compound  space group  case  experiment  functional  remark  surface energy [J/m2]
(0 0 1) tetragonal TaSTe surface  I-4m2  d_slab = 10.4 Å  -  PET-OMAD-S (machine-learned potential)  doubtful  0.44
(0 0 1) monoclinic CoRuGeSi surface  P2_1  d_slab = 9.4 Å  -  MACE-MPA-0 (machine-learned potential)  -  1.78
(0 1 0) orthorhombic Co2Fe2Mn surface  Imm2  d_slab = 3.5 Å  -  LDA  doubtful: it includes the strain energy of another functional's geometry  3.91
(0 1 0) orthorhombic MoHfP2 surface  Imm2  d_slab = 6.8 Å  -  WC  doubtful: it includes the strain energy of another functional's geometry  2.27
(11-20) trigonal Cd2SeTe surface  P3m1  d_slab = 6.7 Å  -  PET-OMat-S (machine-learned potential)  -  0.19
(11-20) CuPt-type AlInP2 surface  -  d_slab = 8.0 Å  -  PBEsol  -  0.78
(11-20) rhombohedral In2MgN2 surface  R-3m  d_slab = 6.7 Å  -  SevenNet-l3i5 (machine-learned potential)  -  0.95
(0 0 1) rock-salt BiY surface  Fm-3m  d_slab = 9.4 Å  -  WC  doubtful: it includes the strain energy of another functional's geometry  0.60
(1 1 0) monoclinic Al4RuOs surface  C2/m  d_slab = 11.8 Å  -  r2SCAN  doubtful: it includes the strain energy of another functional's geometry  2.57
rutile CrO2  P42/mnm  (100) surface, 8.9 Å film  -  vdW-DF-cx  doubtful: it includes the strain energy of another functional's geometry  1.46
(0 1 0) orthorhombic TiSi2 surface  Immm  d_slab = 15.4 Å  -  r2SCAN  -  1.93
rock-salt TaC  Fm-3m  (110) surface, 6.3 Å film  TaC (phase not stated): mean surface energy 1.29 J/m² (1373 K)  SevenNet-0 (machine-learned potential)  -  2.79
(0 1 0) monoclinic NiPtTi2Si2 surface  P2_1/m  d_slab = 5.6 Å  -  PBEsol  -  2.67
θ-Al2Cu  I4/mcm  (101) surface, 9.4 Å film  -  PBEsol  -  1.33
(1 0 0) B31 MnP surface  -  d_slab = 10.4 Å  -  PBE  -  2.44
(0 1 0) monoclinic AlCu2ScO4 surface  C2/m  d_slab = 7.6 Å  -  LDA  doubtful: it includes the strain energy of another functional's geometry  1.22
(0 0 1) orthorhombic InCl surface  Cmcm  d_slab = 6.7 Å  -  PBEsol  -  0.19
Rb2CaH4  I4/mmm  (001) surface, 14.6 Å film  -  WC  doubtful: it includes the strain energy of another functional's geometry  0.13
(0 1 0) orthorhombic ZrYbSi2 surface  Amm2  d_slab = 8.2 Å  -  MACE-MPA-0 (machine-learned potential)  -  1.50
(0 0 1) cubic HfP surface  Fm-3m  d_slab = 13.1 Å  -  PBEsol  doubtful: it includes the strain energy of another functional's geometry  0.97
(11-20) hexagonal MoZrN2 surface  P-6m2  d_slab = 8.8 Å  -  PET-MAD-S 1.6 (machine-learned potential)  -  2.36
(1 1 0) B2 AlRh surface  Pm-3m  d_slab = 8.5 Å  -  PBE  -  1.82
PbSO3  P21/m  (010) surface, 5.4 Å film  -  r2SCAN  -  0.35
(1 0 0) orthorhombic PtTiSi2 surface  Pmn2_1  d_slab = 8.1 Å  -  PBE  -  1.06